Simulation summary

According to PBEsol, orthorhombic Si9C [Imm2] has a length of lattice vector a of 3.666 Å, a lattice constant b of 18.57 Å, a lattice parameter c of 5.200 Å, a density of 2.484 g/cm^3, an avg. NN distance rNN of 2.174 Å and a minimum first-shell coordination distance d_min of C of 1.916 Å.